Calculated properties

At the r2SCAN+U level, Ba3Cr2PuO9 (space group P-3m1) shows a number of 5f electrons per plutonium atom in filled states of 4.8, a mean energy of the filled plutonium 5f states measured from the valence band edge of -2.61 eV, a number of 2p electrons per oxygen atom in filled states of 5.0 and a mean energy of the filled oxygen 2p states measured from the valence band edge of -2.85 eV.